Computed values

RPBE//r2SCAN+rVV10 run on otherwise H-covered Ge(001)-2×1, with its top layer of Si, reaction Cl* + H* → HCl(g) (recombinative desorption) at the two atoms of one dimer (Si-Cl and Si-H), 2.56 nm² cell (remark: not checked against measurements) finished: reaction energy with products at infinite separation = 2.43 eV
optB88-vdW//rev-vdW-DF2 run on surface reaction CH₃OH_ads → CH₃O_ads + H_ads on Ru(0001) with 11.8 × 10¹⁴ cm⁻² of preadsorbed F, simulation cell of 1.02 nm² in the surface plane (remark: not checked against measurements) finished: ΔE_rxn (species adsorbed separately) = 0.98 eV
r2SCAN+rVV10//rev-vdW-DF2 run on the reaction Ni(CH3C(CH2)CH3)Cl* → NiCl* + CH3C(CH2)CH3* on Al-terminated Ni2Al3(10-11) (remark: this method puts whole depositions too far uphill) finished: ΔE_rxn (species adsorbed separately) = -0.26 eV
r2SCAN+rVV10//rev-vdW-DF2 run on loss of one I atom from adsorbed MoO₂I₂ to the Mo(111) surface, leaving MoO₂I* and I* (remark: this method puts whole depositions too far uphill; a bond is so stretched that an adsorbate may be little more than its pieces; a pose with a barely broken bond is lower) finished: ΔE_rxn (species adsorbed separately) = -0.19 eV
r2SCAN+rVV10//rev-vdW-DF2 run on the reaction HCOOH* → COOH* + H* on Ir(111) precovered with 1.9 (Cp) per nm², 1.61 nm² cell (remark: not checked against measurements; the layer has a lower arrangement that the search missed) finished: ΔE_rxn (species adsorbed separately) = -1.03 eV
optB88-vdW//rev-vdW-DF2 run on *N₂O → *NO + *N on CO*-precovered Rh(111), 9.9 CO* nm⁻², simulation cell of 1.01 nm² in the surface plane (remark: not checked against measurements) finished: ΔE_rxn (species adsorbed separately) = -0.69 eV
RPBE//rev-vdW-DF2 run on surface reaction CH₂C(O)CHC(O)O(ads) + O(ads) → CHC(O)CHC(O)O(ads) + OH(ads) on Pt(111) (remark: not checked against measurements) finished: ΔE_rxn (species adsorbed separately) = 0.35 eV
RPBE//rev-vdW-DF2 run on the reaction SiH3CH3* → SiH2CH3* + H* on Si/Ti-terminated Ti5Si3(0001) (remark: not checked against measurements; the program warned about an electronic state) finished: ΔE_rxn (species adsorbed separately) = -0.86 eV